Computed values

crystal & space group & case & functional & result \\
\hline
ordered Cs$_{0.5}$Rb$_{0.5}$PbBr$_{3}$ & P4/mmm, #123 & applied [110]–[001] shear of +1.2% & r2SCAN meta-GGA & strain energy per atom 0.081 meV per atom; shear stress 0.051 GPa \\
cesium sodium hafnium selenide (Cs$_{2}$Na$_{2}$HfSe$_{4}$) & C222, #21 & at the lattice parameters of Cs$_{2}$Ag$_{2}$HfSe$_{4}$ & DD-PBE0 & calculated min. direct gap 4.318 eV \\
HfZr$_{2}$PdNi$_{3}$Sb$_{4}$ & Pm, #6 & at the lattice parameters of HfZr$_{2}$PdNi$_{3}$As$_{4}$ & HSE06 hybrid DFT & average DOS within approximately ±0.4 eV of the Fermi level 0.256 states/eV per atom \\
Ni-Au-In compound Ni$_{2}$AuIn & P4/mmm, #123 & (100) biaxial strain, ε = -0.75% & MACE-MPA-0 (machine-learned potential) & strain energy per atom 0.960 meV per atom; avg. in-plane stress (+ = tension) -1.395 GPa \\